| crystal | case | theory | WF [eV] |
|---|---|---|---|
| Hf2Te3S3 | sheet, +2% biaxial strain in its plane | PBE | 4.8 |